DFT-r2SCAN predicts that the neutral Ta vacancy (site 2 of 3) in triclinic intermetallic Ta3WMo8 (P1) (24-atom simulation cell, with respect to the elemental phases) has a formation energy of 4.39 eV.
DFT-HSE06 gives the neutral Na vacancy (site 1 of 2) in orthorhombic sodium palladium silicide NaPd3Si2 (Imm2) (36-atom simulation cell, with respect to the elemental phases) (remark: doubtful: it includes the strain energy of another functional's geometry) a formation energy of 1.68 eV.
MACE-MPA-0 (machine-learned potential) predicts that the neutral Ru vacancy (site 1 of 4) in monoclinic intermetallic Nb2Ru7Al5 (P2/m) (28-atom simulation cell, with respect to the elemental phases) has a formation energy of 1.90 eV.
DFT-r2SCAN predicts that the neutral N vacancy (site 3 of 3) in tetragonal Hf3CN2 (P4/mmm) (48-atom simulation cell, with respect to the elemental phases) (remark: doubtful) has a formation energy of 3.86 eV.
DFT-PBEsol predicts that the neutral Si vacancy (next to 1 Ge and 3 Sn) in rhombohedral Si4GeSn3 (R3) (32-atom simulation cell, with respect to the elemental phases) has a formation energy of 0.24 eV.
PET-OMat-S (machine-learned potential) predicts that the neutral As vacancy in monoclinic B2PAs (Cm) (biaxial ε_∥ = +1.2% in (10-10) ({211} in cubic indices), 36 atoms/cell, μ_i from the pure elements) has a formation energy of 5.14 eV.
DFT-PBEsol gives a neutral Ge vacancy (next to 3 Co and 7 Ni) in CoNiGe (Pmc21) (24-atom cell, from the pure elements) a formation energy of 2.54 eV.
DFT-PBEsol predicts that neutral interstitial Sr in cubic intermetallic Ba3SrAu4 (Im-3m) (32-atom simulation cell, with respect to the elemental phases) has a formation energy of 2.53 eV.
PET-MAD-S 1.6 (machine-learned potential) predicts that the neutral Hf vacancy in hexagonal hafnium nitride (P63/mmc) (nitrogen-rich, 36 atoms/cell) has a formation energy of -0.44 eV.
DFT-r2SCAN predicts that a neutral B vacancy in Sc3BC3 (P4/mmm) (28-atom cell, from the pure elements) has a formation energy of 2.38 eV.
PET-OMat-S (machine-learned potential) gives the neutral Pt vacancy (4-fold site) in tetragonal strontium platinum gallium germanide SrPt2GaGe (P4/nmm) (30-atom simulation cell, with respect to the elemental phases) a formation energy of 1.28 eV.
DFT-PBEsol predicts that a neutral Hf-on-Al antisite in HfPt5Al (P4/mmm) (28-atom cell, from the pure elements) has a formation energy of 1.21 eV.
MACE-MPA-0+D3(BJ) (machine-learned potential) predicts that a neutral Cd vacancy (site 2 of 5) in Cd5ZnS3Se3 (Cm) (24-atom cell, from the pure elements) has a formation energy of 2.67 eV.
DFT-PBEsol predicts that a neutral O interstitial in tetragonal intermetallic Ru4Rh5 (I4/mmm) (rhodium-rich, 27 atoms/cell) has a formation energy of 1.42 eV.
TM gives the neutral In vacancy (site 1 of 2) in monoclinic indium gallium aluminum antimonide In3Ga2AlSb6 (P2) (24-atom simulation cell, with respect to the elemental phases) (remark: doubtful: it includes the strain energy of another functional's geometry) a formation energy of 2.24 eV.
PET-OMAD-S (machine-learned potential) gives a neutral N vacancy (site 2 of 3) in Ti8C3N4 (C2/m) (30-atom cell, from the pure elements) a formation energy of 4.91 eV.
DFT-PBEsol gives a neutral Sr-on-Ba antisite in BaSrAl4 (F-43m) (24-atom cell, from the pure elements) a formation energy of -0.16 eV.
DFT-r2SCAN gives a neutral Al vacancy (next to 2 As and 2 Sb) in Ga3Al2As3Sb2 (Imm2) (30-atom cell, from the pure elements) a formation energy of 3.10 eV.
DFT-r2SCAN predicts that the neutral C vacancy (site 5 of 6) in triclinic tantalum niobium titanium carbide Ta3Nb2TiC6 (P1) (24-atom simulation cell, with respect to the elemental phases) has a formation energy of 0.84 eV.
DFT-r2SCAN gives neutral interstitial N in cubic boron nitride (F-43m) (boron-rich, 54 atoms/cell) a formation energy of 12.51 eV.
MS0 gives the neutral Ti vacancy in tetragonal titanium aluminum nitride TiAlN (I-4m2) (30-atom simulation cell, with respect to the elemental phases) (remark: doubtful: it includes the strain energy of another functional's geometry) a formation energy of 1.73 eV.
DFT-r2SCAN predicts that the neutral Nb vacancy in tetragonal intermetallic NbWCr2 (P4/mmm) (32-atom simulation cell, with respect to the elemental phases) has a formation energy of 4.89 eV.
PET-MAD-S 1.6 (machine-learned potential) gives the neutral Zn vacancy (site 2 of 2) in monoclinic magnesium mercury zinc telluride MgHg2Zn2Te5 (Cm) (30-atom simulation cell, with respect to the elemental phases) a formation energy of 2.15 eV.
DFT-HSE06 predicts that a neutral Sb vacancy (site 2 of 4) in In2Al5P3Sb4 (Cm) (42-atom cell, from the pure elements) (remark: doubtful: it includes the strain energy of another functional's geometry) has a formation energy of 3.87 eV.
SCAN+rVV10 gives a neutral C interstitial in tetragonal rhodium zinc tin silicide Rh4Zn2SnSi (P4/mmm) (32-atom simulation cell, with respect to the elemental phases) (remark: doubtful: it includes the strain energy of another functional's geometry) a formation energy of 2.23 eV.
DFT-r2SCAN gives a neutral Be vacancy in RbBeCl3 (Cmc21) (30-atom cell, from the pure elements) a formation energy of 5.70 eV.
DFT-HSE06 predicts that a neutral Zr-on-Ag antisite in Zr2AuAg (P4mm) (32-atom cell, from the pure elements) (remark: doubtful: it includes the strain energy of another functional's geometry) has a formation energy of 1.45 eV.
PET-OMat-S (machine-learned potential) gives the neutral Au vacancy (site 2 of 3) in monoclinic intermetallic PtAu3 (C2/m) (platinum-rich, 32 atoms/cell) a formation energy of 0.81 eV.
PET-OMat-S (machine-learned potential) gives the neutral In vacancy (site 3 of 3) in monoclinic indium sulfide In5S7 (C2/m) (sulfur-rich, 36 atoms/cell) a formation energy of -0.54 eV.
optB88-vdW predicts that the neutral Se vacancy (site 3 of 5) in rhombohedral beryllium zinc selenide Be2Zn3Se5 (R3m) (40-atom simulation cell, with respect to the elemental phases) (remark: doubtful: it includes the strain energy of another functional's geometry) has a formation energy of 3.14 eV.
PET-OMat-S (machine-learned potential) gives a neutral Ta antisite on the W site (site 1 of 3) in trigonal W3TaSSe7 (P3m1) (36-atom simulation cell, with respect to the elemental phases) (remark: doubtful: it includes the strain energy of another functional's geometry) a formation energy of -0.74 eV.
MACE-MPA-0 (machine-learned potential) gives the neutral Ti vacancy in cubic intermetallic TiAgCu4 (F-43m) (24-atom simulation cell, with respect to the elemental phases) a formation energy of 1.76 eV.